Calculated properties

AlN(0001) with a mixed termination of 75% Al–NH2 and 25% Al–NH3, etch step *Al + *NH2 + HCl(g) + H2O(g) → *Al-Cl + H2O(g) + NH3(g) (HCl turning NH2 into NH3, with H2O as the proton's relay), 1.00 nm² cell by transition-state theory on r²SCAN+rVV10 (remark: not checked against measurements; the polar slab has an unscreened field) => log10 of the rate constant (s⁻¹) from an intermediate at 25 °C -9.7, log10 of the rate constant (s⁻¹) from an intermediate at 250 °C 0.3, log10 of the rate constant (s⁻¹) from an intermediate at 600 °C 5.7
fluorinated β-Ga2O3(010), with 11.6 F per nm², reaction Ga(NMe2)* + 2 F* → Ga vacancy + GaF2(NMe2)(g) at a top Ga atom (originally bonded to 3 F and 2 O), 1.37 nm² cell by RPBE//r²SCAN+rVV10 (remark: not checked against measurements; the surface is metastable, as it has a lower form) => etch product desorption energy 2.51 eV
am-InGaZnO4, Zn atom (bonded to 4 O; 2.67 Å from the defect) at an O vacancy holding two H (charge +2; as one H on metal and a hydroxyl; the missing O was bonded to 3 In and 1 Zn; nearest metals In at 2.0 Å, In at 2.3 Å, In at 2.4 Å, Zn at 2.4 Å and Zn at 3.0 Å) by HSE06 on r²SCAN geometries (remark: such values missed their lab check; a learned potential made the glass; the sign means little, as η is near 1) => QCC C_Q for Zn-67 15.6 MHz
clean (0001)-oriented α-Al2O3 slab, reaction Al* + 3 Hacac(g) → Al vacancy holding 3 H + Al(acac)3(g) at a top Al atom (originally bonded to 3 O), 1.37 nm² cell by RPBE//r²SCAN+rVV10 (remark: r2SCAN+rVV10 missed its lab check on which materials etch) => ΔE_rxn per atom removed (overall reaction) -2.06 eV
Si(111), with one CH3 on each top Si atom, etch step (*Si)3Si(CH3) + HCl(g) → (*Si)2SiCl(CH3) + *SiH (HCl breaking the Si-Si back bond), 1.15 nm² cell by transition-state theory on HSE06-D3(BJ)//r²SCAN+rVV10 with a CCSD(T) cluster correction (remark: r2SCAN+rVV10 missed its lab check on barriers) => common logarithm of the rate in s⁻¹ per empty site for crossing the barrier from the gas at 1 Torr and 25 °C -36.0, common logarithm of the rate in s⁻¹ per empty site for crossing the barrier from the gas at 1 Torr and 250 °C -19.5, common logarithm of the rate in s⁻¹ per empty site for crossing the barrier from the gas at 1 Torr and 600 °C -10.6, common logarithm of the rate coefficient in s⁻¹ for crossing the barrier from the adsorbed state at 25 °C -28.9
Mo(110) under a methylated silica monolayer that faces it with 2 methyl groups and 2 hydroxyl groups per Si8O12 cell, a model of a low-k dielectric by r²SCAN+rVV10 (remark: not checked against measurements; an idealized interface) => adhesion work 0.292 J/m2
wurtzite gallium nitride (space group #186), Ag substitutional on Ga, charge -2, no free-carrier scattering, 1e20 defects/cm³ by HSE06 (partly with r²SCAN force constants) + T-matrix and Boltzmann transport (remark: the same calculation in r2SCAN missed its lab check on dopants that give free carriers; the defect's scattering is probably a little low) => κ_lat perpendicular to c at 300 K 97.6 W/(m K), phonon thermal conductivity parallel to the c-axis at T = 300 K 92.8 W/(m K)
C11b WSi2 with P substituted on W sites at the (112)[1-10] symmetric tilt grain boundary, one solute atom per 0.82 nm² by DFT (PBEsol) (remark: not checked against measurements) => change in ideal work of separation per segregant atom, Rice-Wang thermodynamic model, segregant remaining at its as-fractured site (negative if embrittling) -2.11 eV
PSG with a cation fraction P/(P + Si) of 1/9 (model Si32P4O74), reaction Si-O + H2O → Si-OH + H-O of one molecule with one Si-O bond, at one 1.65 Å bond picked for a low product, with the attacked Si bonded to 4 O, and the leaving O to 1 P and 1 Si at an angle of 130° to the bond by r²SCAN on r²SCAN+rVV10 geometries (remark: the same calculation in r2SCAN+rVV10 missed its lab check on reaction energies; the glass is a bond-switching model) => overall reaction energy from the free gas molecule and guest-free glass to the product (negative if downhill) -0.67 eV
hydroxylated monoclinic HfO2(-111), with 2.3 terminal OH, 2.3 bridging OH and 2.3 H2O per nm², reaction O-H* + SiMe3(NMe2) → O-SiMe3* + HNMe2 (first ligand exchange), 1.31 nm² cell by RPBE//r²SCAN+rVV10 (remark: r2SCAN+rVV10 missed its lab check on barriers; a higher saddle may lie on the way; a lower path may exist; includes a rearrangement after desorption) => overall energy barrier including desorption (largest rise from any state to a subsequent one) 1.30 eV
NbF5* + SiCl3* → NbF4* + SiCl3F* on NbSi2(10-12) (Si termination) by RPBE//rev-vdW-DF2 (remark: further bonds break past the saddle) => ΔE‡ from the separately adsorbed reactants 0.23 eV
amorphous Si3N4 with 4.3 NH2 and 4.3 NH per nm², reaction [C2H4S2]H* + HfCl4 → [C2H4S2]HfCl3* + HCl at a full inhibitor layer of 1,2-ethanedithiol (bound by ethanedithiol + NH2* → C2H5S2* + NH3; 3.4 per nm²), less one molecule per cell,, 1.16 nm² cell by rev-vdW-DF2//r²SCAN+rVV10 (remark: not checked against measurements; a lower path may exist; its edge-sharing tetrahedra may be unusually reactive; one patch of a glass that a learned potential made; the reference layer relaxed to a lower form; the slab has a lower form) => TS energy relative to separated reactants 0.28 eV, reaction barrier from the adsorbed state 1.31 eV
baddeleyite (zirconia), fourfold O site by DFT (PBEsol) => distance between O and its 4th closest Zr neighbour 2.25 angstrom, O–Zr stretching force constant for the 4th nearest Zr atom 0.0 eV/Å², nearest-neighbour oxygen–oxygen separation 2.54 angstrom, spring constant for stretching between oxygen and the closest other oxygen atom 4.3 eV/Å², 2nd shortest O–O distance from this O site 2.58 angstrom, O–O bond-stretching force constant k (2nd closest O atom) 3.8 eV/Å²
amorphous mixed oxide of indium, gallium and zinc in the atomic proportions 1:1:2, O atom (bonded to 1 In, 1 Ga and 2 Zn; 3.44 Å from the defect) at an O vacancy holding two H (charge 0; as two H on metals; the missing O was bonded to 3 In and 1 Zn; nearest metals In at 2.1 Å, Zn at 2.3 Å, In at 2.5 Å, In at 2.6 Å and Zn at 3.4 Å) by DFT (r2SCAN) (remark: such values missed their lab check; a learned potential made the glass; includes a lasting rearrangement of the glass) => ¹⁷O quadrupole coupling constant (C_Q) 1.91 MHz, EFG tensor asymmetry 0.49
the gas-phase dissociative ionization e⁻ + MoF4(OH) → MoF3(OH) + F⁺ + 2 e⁻ by r²SCAN-D4//ωB97X-D3(BJ) (remark: not checked against measurements) => thermochemical threshold E_th(0 K) 22.16 eV
sublimation Rh2(C11H19N2)4(s) → Rh2(C11H19N2)4(g) (C11H19N2 has SMILES CC(C)(C)c1cc(C(C)(C)C)[n-]n1), molecular crystal, space group C2/c, 2 formula units per primitive cell by r²SCAN+rVV10//rev-vdW-DF2 (remark: the same calculation in rev-vdW-DF2 missed its lab check on differences between like compounds) => static sublimation energy without vibrational contributions 186.8 kJ mol⁻¹, sublimation enthalpy ΔH_sub at 298 K 184.2 kJ mol⁻¹